formula & symmetry & method & F_vib including zero-point energy at 50 K [meV atom⁻¹] & F_vib including zero-point energy at 100 K [meV atom⁻¹] & F_vib including zero-point energy at 200 K [meV atom⁻¹] & F_vib including zero-point energy at 298 K [meV atom⁻¹] & F_vib including zero-point energy at 600 K [meV atom⁻¹] & F_vib including zero-point energy at 1000 K [meV atom⁻¹] \\
\hline
yttrium carbodiimide (Y2(CN2)3) & R-3c, rhombohedral & r²SCAN & 108 & 106 & 97 & 81 & 2 & -151 \\
ZnMnInS4 & Imma, orthorhombic & r²SCAN & 36 & 33 & 17 & -10 & -134 & -357 \\
PbTeF6 & P21/c & r²SCAN & 42 & 38 & 19 & -9 & -135 & -359 \\
gamma-barium metaphosphate & - & r²SCAN & 92 & 90 & 80 & 64 & -17 & -175 \\
Ba2Cu2ZrS5 & C2/m & r²SCAN & 31 & 27 & 7 & -23 & -160 & -400 \\
Cs3(B12H12)Cl & R-3m, rhombohedral & r²SCAN & 169 & 166 & 158 & 147 & 90 & -27 \\
HfTa3C4 & Pm-3m, cubic & r²SCAN & 68 & 66 & 55 & 37 & -53 & -228 \\
sodium strontium orthoborate (NaSrBO3) & P2_1/c, monoclinic & r²SCAN & 81 & 79 & 69 & 51 & -36 & -205 \\
Mg6NiMnO8 & P4/mmm, tetragonal & r2SCAN+U & 69 & 68 & 63 & 50 & -23 & -177 \\
tungsten trioxide (WO3) & P2_12_12_1, orthorhombic & r²SCAN & 75 & 74 & 65 & 49 & -34 & -198 \\
Zn2MnSe3 & Cc, monoclinic & r²SCAN & 27 & 23 & 1 & -32 & -176 & -426 \\
Sr2Cu2ZnO2Se2 & I4/mmm, tetragonal & r²SCAN & 32 & 27 & 6 & -26 & -165 & -408 \\
BeZnSi2As4 & I-4, tetragonal & r²SCAN & 47 & 45 & 32 & 9 & -99 & -301 \\
Sr2ZnSbP & Cmc2_1, orthorhombic & r2SCAN+rVV10 & 25 & 19 & -4 & -40 & -191 & -451 \\
Sr2CuWO6 & I4/m & r²SCAN & 58 & 56 & 44 & 23 & -76 & -265 \\
NiMnP2O7 & C2, monoclinic & r2SCAN+U & 90 & 89 & 81 & 67 & -7 & -158 \\